Q: What does optPBE-vdW give for the C_P defect (site 2 of 2) in Al7P2As3Sb2 (R3m) (site fraction 1/8) (remark: doubtful: the moment doesn't fit the electron count, so bands are partly filled on this k-mesh)?
A: The net spin moment of the cell is 0.554 μB and the largest spin moment on one atom is 0.041 μB.

Task: estimate the MACE-MPA-0+D3(BJ) (machine-learned potential) result for Si substituting for Ge in Hf2TiGeO8 (Cmmm) (1 in 4) (remark: doubtful).
Answer: substitution energy -2.5 eV